formula & symmetry & case & functional & remark & result \\
\hline
gas-phase dissociation AlH2(OtBu) → AlH2 + OtBu & - & - & PBE0-D3(BJ)//ωB97X-D3(BJ) & not checked against measurements & BDE(0 K) 4.74 eV \\
amorphous InZnO_x (In/Zn = 1/1) & - & O atom (bonded to 2 In and 1 Zn at 1.93 to 2.13 Å), melt-quench model no. 1, without defects & HSE06 on r2SCAN geometries & such values missed their lab check; a learned potential made the glass & oxygen-17 quadrupolar coupling C_Q 4.27 MHz \\
In-Ga-Zn oxide (amorphous, 5:1:3 metal atomic ratio) & - & In atom (bonded to 5 O at 2.07 to 2.20 Å), melt-quench model no. 3, without defects & r²SCAN & such values missed their lab check, which had only other elements; a learned potential made the glass & nuclear quadrupole interaction constant C_Q(¹¹⁵In) -215 MHz; EFG asymmetry parameter η 0.68 \\
indium gallium zinc oxide (InGaZnO$_{4}$) & P2/m & interstitial nitrogen atom (N$_\text{i}$), Ga and Zn ordered in rows, charge 0, C1 but nearly Cs symmetry, local vibrational mode: the 2nd highest of 2, an asymmetric Ga-N-In stretch & HSE06 at r2SCAN's lattice & its lab check passed, but had no case like this & vibrational frequency in the harmonic approximation 748 cm⁻¹ \\
Ta & Im$\bar{3}$m & [111] tensile test under a steady hydrostatic tensile preload of 2 GPa, otherwise free to deform, stress and strain zeroed after preloading & r²SCAN & the structure may change to another form before the highest stress & stiffness of the softest long-wavelength acoustic mode at a tensile strain of 10% 8.8 GPa; stiffness of the softest long-wavelength acoustic mode at a tensile strain of 17.5% 25.4 GPa \\
F-terminated amorphous HfO$_{2}$ (6.7 F nm⁻²) & - & full inhibitor layer of (dimethylamino)trimethylsilane (bound by SiMe3(NMe2) + F* → C2H6N* + SiC3H9F), 2.5 molecules per nm² in a 1.19 nm² surface cell & r2SCAN+rVV10 & another form might fill its gaps; one patch of a glass that a learned potential made; the slab has a lower form; this layer may not form & maximum opening diameter after the weakest-bound molecule is lost 7.0 Å; fractional coverage based on van der Waals radii 0.51; largest opening diameter 5.1 Å; mean height of the topmost atoms of the molecules above the surface 1.8 Å \\
amorphous Al$_{2}$O$_{3}$ with 7.2 OH per 100 Å² of surface & - & Mo(CO)6 adsorbed on a full inhibitor layer of acetylacetone (enol) (bound by Hacac + OH* → C5H7O2* + H2O; 3.6 per nm²), 1.11 nm² of surface per supercell & transition-state theory on optB88-vdW//r2SCAN+rVV10 & not checked against measurements; one patch of a glass that a learned potential made; the slab has a lower form; with estimated vibrations & activation energy of non-dissociative desorption at 250 °C (Arrhenius) 0.55 eV; log10 of the first-order rate constant for molecular desorption in s⁻¹ at 150 °C 9.8; log10 of the first-order rate constant for molecular desorption in s⁻¹ at 250 °C 11.1; log10 of the first-order rate constant for molecular desorption in s⁻¹ at 350 °C 11.9 \\
an isolated pair of neutral Ar and Pt atoms & - & lowest electronic state found, head-on collision, by centre-of-mass energy & scalar-relativistic ωB97M-V & not checked against measurements & minimum approach distance at an energy of 300 eV 0.846 Å; minimum approach distance at an energy of 1000 eV 0.614 Å; minimum approach distance at an energy of 3000 eV 0.4326 Å \\
N$_{2}$ adsorbate on Mo$_{5}$Si$_{3}$(110), Si-terminated & - & - & detailed balance with unit sticking on rev-vdW-DF2 & this method missed its lab check on binding energies & log10 k$_{des}$ (s⁻¹) at 200 °C 10.9; log10 k$_{des}$ (s⁻¹) at 300 °C 11.7; log10 k$_{des}$ (s⁻¹) at 400 °C 12.2 \\
hydroxylated monoclinic ZrO2(-111), with 4.5 bridging OH per nm² & - & reaction O-H* + InMe3 → O-InMe2* + CH4 (first ligand exchange), simulation box cross-sectional area: 1.33 nm2 & HSE06-D3(BJ)//r2SCAN+rVV10 & - & energy of the slab's lowest unoccupied state relative to the vacuum level after reaction and removal of any gas-phase product -1.62 eV \\
gaseous InBr3(py) & - & name: tribromo(pyridine)indium & ωB97X-D3(BJ) & - & distance from central In to ligand Br 2.455 Å; d(In–N) 2.245 Å; smallest bromine–indium–bromine angle 116 °; θ$_{max}$(Br–In–Br) 119 °; smallest angle between In–Br and In–N bonds at the same In atom 100 °; largest Br–In–N bond angle 101 ° \\
bare TiN(100) & - & reaction Hf(NMe2)4 → Hf(NMe2)3* + NMe2* (Hf(NMe2)4 = tetrakis(dimethylamido)hafnium), 1.16 nm² cell, gas at 10 Pa & transition-state theory on rev-vdW-DF2//r2SCAN+rVV10 & this method missed its lab check on sticking probabilities; crowded by its periodic images; with estimated vibrations & log10 of the forward rate constant from the adsorbed state (s⁻¹) at 250 °C 1.4 \\